* Hf3B3C in Cmcm: r²SCAN reflectivity at 450 nm 48 %, reflectivity at 550 nm 47 %, reflectivity at 633 nm 46 %, reflectivity at 650 nm 46 %
* PaCoAl in P-62m: r²SCAN reflectivity at 450 nm 59 %, reflectivity at 550 nm 57 %, reflectivity at 633 nm 56 %, reflectivity at 650 nm 56 %
* Ti2VIr2CuAl2 in P-4m2: r²SCAN reflectivity at 450 nm 50 %, reflectivity at 550 nm 49 %, reflectivity at 633 nm 49 %, reflectivity at 650 nm 49 %
* CaAg3 in Pmmn: r²SCAN reflectivity at 450 nm 73 %, reflectivity at 550 nm 82 %, reflectivity at 633 nm 84 %, reflectivity at 650 nm 85 %
* SrLaFe2O6 in R32: r2SCAN+U reflectivity at 450 nm 21 %, reflectivity at 550 nm 16 %, reflectivity at 633 nm 14 %, reflectivity at 650 nm 13 %
* Fe2RuSi in Pmmm: r²SCAN reflectivity at 450 nm 55 %, reflectivity at 550 nm 58 %, reflectivity at 633 nm 60 %, reflectivity at 650 nm 60 %
* Sc2Pd3Au4 in C2/m: r²SCAN reflectivity at 450 nm 49 %, reflectivity at 550 nm 48 %, reflectivity at 633 nm 48 %, reflectivity at 650 nm 48 %
* Ca6AgGa2 in P42/mnm: r²SCAN reflectivity at 450 nm 66 %, reflectivity at 550 nm 66 %, reflectivity at 633 nm 69 %, reflectivity at 650 nm 69 %
* BaIrGa3 in Pm-3m: r²SCAN reflectivity at 450 nm 47 %, reflectivity at 550 nm 42 %, reflectivity at 633 nm 44 %, reflectivity at 650 nm 43 %
* BaNi3Ge2 in P63/mmc: r²SCAN reflectivity at 450 nm 39 %, reflectivity at 550 nm 44 %, reflectivity at 633 nm 50 %, reflectivity at 650 nm 51 %
* WNi2 in Immm: r²SCAN reflectivity at 450 nm 61 %, reflectivity at 550 nm 57 %, reflectivity at 633 nm 58 %, reflectivity at 650 nm 58 %
* Ca5Pd6Si6 in Im-3m: r²SCAN reflectivity at 450 nm 46 %, reflectivity at 550 nm 43 %, reflectivity at 633 nm 34 %, reflectivity at 650 nm 33 %